Computed values

Within DFT-r2SCAN, Sr2TiO(PO4)2 in Cc is found to have a constant-volume specific heat (Cv, 298 K) of 0.559 J/(g K). CH3LiO3 in Pna21 was studied in r2SCAN+rVV10, where its constant-volume specific heat (Cv, 298 K) equals 1.42 J/(g K). monoclinic Hg2AgRb2Cl8 in C2/m was studied in r2SCAN+rVV10, where its constant-volume specific heat (Cv, 298 K) equals 0.322 J/(g K). Within r2SCAN+rVV10, orthorhombic SnTiS3 in Pnma is found to have a constant-volume specific heat (Cv, 298 K) of 0.433 J/(g K). Within r2SCAN+rVV10, NaGdCl4 in P-1 is found to have a constant-volume specific heat (Cv, 298 K) of 0.441 J/(g K). Within r2SCAN+U, monoclinic RbVF4·2H2O in C2/c is found to have a constant-volume specific heat (Cv, 298 K) of 0.753 J/(g K). Within DFT-r2SCAN, monoclinic Rb2LiLaB2O6 in P21/c is found to have a constant-volume specific heat (Cv, 298 K) of 0.485 J/(g K). Within DFT-r2SCAN, CsMgF3 in Pm-3m is found to have a constant-volume specific heat (Cv, 298 K) of 0.522 J/(g K). CrAlMnO4 spinel in Imma was studied in r2SCAN+U, where its constant-volume specific heat (Cv, 298 K) equals 0.625 J/(g K). orthorhombic ZnMgLa2S5 in Cmc21 was studied in DFT-r2SCAN, where its constant-volume specific heat (Cv, 298 K) equals 0.392 J/(g K). monoclinic CaH2P4O12 in P21/c was studied in DFT-r2SCAN, where its constant-volume specific heat (Cv, 298 K) equals 0.763 J/(g K). Within r2SCAN+U, orthorhombic Mn2Zn4K2Si4O15 in Imm2 is found to have a constant-volume specific heat (Cv, 298 K) of 0.605 J/(g K). InAlN2 in I-42d was studied in DFT-r2SCAN, where its constant-volume specific heat (Cv, 298 K) equals 0.405 J/(g K). orthorhombic NbO5P in Pna21 was studied in DFT-r2SCAN, where its constant-volume specific heat (Cv, 298 K) equals 0.570 J/(g K). tetragonal MgTe in P42/mnm was studied in r2SCAN+rVV10, where its constant-volume specific heat (Cv, 298 K) equals 0.308 J/(g K). Within DFT-r2SCAN, monoclinic Rb2CN2 in C2/m is found to have a constant-volume specific heat (Cv, 298 K) of 0.458 J/(g K). Within r2SCAN+rVV10, monoclinic AlCs6Sb3 in P21/m is found to have a constant-volume specific heat (Cv, 298 K) of 0.205 J/(g K). A-type Lu2O3 in P-3m1 was studied in DFT-r2SCAN, where its constant-volume specific heat (Cv, 298 K) equals 0.253 J/(g K). Li2CdI4 in I-4 was studied in r2SCAN+rVV10, where its constant-volume specific heat (Cv, 298 K) equals 0.261 J/(g K). tetragonal Mg2SeS in I-42d was studied in DFT-r2SCAN, where its constant-volume specific heat (Cv, 298 K) equals 0.560 J/(g K). Within DFT-r2SCAN, LaBiO4 in P21/c is found to have a constant-volume specific heat (Cv, 298 K) of 0.298 J/(g K). Within r2SCAN+rVV10, orthorhombic LuNaCl4 in Pbcn is found to have a constant-volume specific heat (Cv, 298 K) of 0.417 J/(g K). cubic Y3Sb5O12 in I-43m was studied in DFT-r2SCAN, where its constant-volume specific heat (Cv, 298 K) equals 0.376 J/(g K). Within DFT-r2SCAN, orthorhombic Sr2Ge is found to have a constant-volume specific heat (Cv, 298 K) of 0.295 J/(g K).